First-principles data

compound & symmetry & method & result \\
\hline
K$_2$NaSb & P6$_3$/mmc & r2SCAN+rVV10 & crystallographic density D$_x$ 2.51 g/cm3; energy above the lowest-energy combination of other phases -12 meV/atom; atomization energy per atom 2.02 eV/atom \\
Mn$_2$BeB$_5$ & Cm & DFT-r2SCAN & crystallographic density D$_x$ 4.67 g/cm3; energy above the lowest-energy combination of other phases 174 meV/atom; atomization energy per atom 5.26 eV/atom; Fermi-level density of states 0.11 per eV per atom \\
NiH & P6$_3$/mmc & DFT-r2SCAN & crystallographic density D$_x$ 7.97 g/cm3; atomization energy per atom 3.49 eV/atom; Fermi-level density of states 0.391 per eV per atom \\
TlInS$_2$ & R$\bar{3}$m & DFT-PBE & crystallographic density D$_x$ 6.39 g/cm3; energy above the lowest-energy combination of other phases 18 meV/atom; atomization energy per atom 3.14 eV/atom \\
CsCl-type PdZn & - & DFT-r2SCAN & crystallographic density D$_x$ 10.25 g/cm3; atomization energy per atom 3.37 eV/atom; Fermi-level density of states 0.39 per eV per atom \\
Mn4Te3S & R3m & DFT-PBE & crystallographic density D$_x$ 4.66 g/cm3; energy above the lowest-energy combination of other phases -6 meV/atom; atomization energy per atom 3.53 eV/atom \\
MnVO4 & Cmmm & r2SCAN+U & crystallographic density D$_x$ 4.91 g/cm3; energy above the lowest-energy combination of other phases 41 meV/atom; Fermi-level density of states 0.08 per eV per atom \\
KTaCl6 & C2/m & r2SCAN+rVV10 & crystallographic density D$_x$ 3.12 g/cm3; atomization energy per atom 3.99 eV/atom \\
Sc$_2$Mo$_3$Si & P6$_3$/mmc & DFT-PBE & crystallographic density D$_x$ 6.42 g/cm3; energy above the lowest-energy combination of other phases 95 meV/atom; atomization energy per atom 5.54 eV/atom; Fermi-level density of states 1.00 per eV per atom \\
TiNbBe$_4$ & F$\bar{4}$3m & DFT-r2SCAN & crystallographic density D$_x$ 4.32 g/cm3; energy above the lowest-energy combination of other phases 30 meV/atom; atomization energy per atom 4.60 eV/atom; Fermi-level density of states 0.24 per eV per atom \\
Ca$_4$Fe$_6$O$_{13}$ & I$\bar{4}$3m & r2SCAN+U & crystallographic density D$_x$ 3.13 g/cm3; energy above the lowest-energy combination of other phases 96 meV/atom \\
CsFe$_2$O$_3$(OH) & Ama2 & DFT-PBE & crystallographic density D$_x$ 3.95 g/cm3; energy above the lowest-energy combination of other phases -20 meV/atom; atomization energy per atom 4.52 eV/atom \\